First-principles data

r²SCAN gives Co5Ni4 (space group I4/mmm) a Fermi-level DOS projected onto Co 3d orbitals (per eV per Co atom) of 0.77 and a Fermi-level DOS projected onto Ni 3d orbitals (per eV per Ni atom) of 0.80.

r²SCAN predicts that BaSrZn5 (space group Pnma) has a Fermi-level DOS projected onto Ba 5d orbitals (per eV per Ba atom) of 0.71, a Fermi-level DOS projected onto Sr 4d orbitals (per eV per Sr atom) of 0.71 and a Fermi-level DOS projected onto Zn 3d orbitals (per eV per Zn atom) of 0.006.

r²SCAN gives SrRhPtAl5 (space group Imm2) a Fermi-level DOS projected onto Sr 4d orbitals (per eV per Sr atom) of 0.36, a Fermi-level DOS projected onto Rh 4d orbitals (per eV per Rh atom) of 0.42, a Fermi-level DOS projected onto Pt 5d orbitals (per eV per Pt atom) of 0.20 and a Fermi-level DOS projected onto Al 3p orbitals (per eV per Al atom) of 0.35.

r²SCAN predicts that CaPt3In6 (space group P21/m) has a Fermi-level DOS projected onto Ca 3d orbitals (per eV per Ca atom) of 0.31, a Fermi-level DOS projected onto Pt 5d orbitals (per eV per Pt atom) of 0.20, a Fermi-level DOS projected onto In 5s orbitals (per eV per In atom) of 0.075 and a Fermi-level DOS projected onto In 5p orbitals (per eV per In atom) of 0.34.

r²SCAN predicts that orthorhombic Ba3Zn11 (space group Immm, no. 71) has a Fermi-level DOS projected onto Ba 5d orbitals (per eV per Ba atom) of 1.11 and a Fermi-level DOS projected onto Zn 3d orbitals (per eV per Zn atom) of 0.007.

r²SCAN gives orthorhombic Ca2Cu3In5 (space group Cmc21, no. 36) a Fermi-level DOS projected onto Ca 3d orbitals (per eV per Ca atom) of 0.38, a Fermi-level DOS projected onto Cu 3d orbitals (per eV per Cu atom) of 0.078, a Fermi-level DOS projected onto In 5s orbitals (per eV per In atom) of 0.066 and a Fermi-level DOS projected onto In 5p orbitals (per eV per In atom) of 0.41.

r²SCAN gives hexagonal TmCuAl (space group P-62m, no. 189) a Fermi-level DOS projected onto Tm 5d orbitals (per eV per Tm atom) of 0.82, a Fermi-level DOS projected onto Cu 3d orbitals (per eV per Cu atom) of 0.091 and a Fermi-level DOS projected onto Al 3p orbitals (per eV per Al atom) of 0.50.

r²SCAN gives B11 ZrAg (space group P4/nmm, no. 129) a Fermi-level DOS projected onto Zr 4d orbitals (per eV per Zr atom) of 0.35 and a Fermi-level DOS projected onto Ag 4d orbitals (per eV per Ag atom) of 0.020.

r²SCAN gives hexagonal Yb3Ni7B2 (space group P63/mmc, no. 194) a Fermi-level DOS projected onto Yb 5d orbitals (per eV per Yb atom) of 0.27, a Fermi-level DOS projected onto Yb 4f orbitals (per eV per Yb atom) of 3.56, a Fermi-level DOS projected onto Ni 3d orbitals (per eV per Ni atom) of 0.30 and a Fermi-level DOS projected onto B 2p orbitals (per eV per B atom) of 0.17.

r²SCAN predicts that trigonal Sc2MgZr2 (space group P-3m1, no. 164) has a Fermi-level DOS projected onto Sc 3d orbitals (per eV per Sc atom) of 0.74 and a Fermi-level DOS projected onto Zr 4d orbitals (per eV per Zr atom) of 0.81.

r²SCAN predicts that orthorhombic NiSc6S4 (space group Cmcm, no. 63) has a Fermi-level DOS projected onto Ni 3d orbitals (per eV per Ni atom) of 0.37, a Fermi-level DOS projected onto Sc 3d orbitals (per eV per Sc atom) of 0.62 and a Fermi-level DOS projected onto S 3p orbitals (per eV per S atom) of 0.056.

r²SCAN predicts that tetragonal CuAl2Se4 (space group P-42m, no. 111) has a Fermi-level DOS projected onto Cu 3d orbitals (per eV per Cu atom) of 1.00, a Fermi-level DOS projected onto Al 3p orbitals (per eV per Al atom) of 0.044 and a Fermi-level DOS projected onto Se 4p orbitals (per eV per Se atom) of 0.75.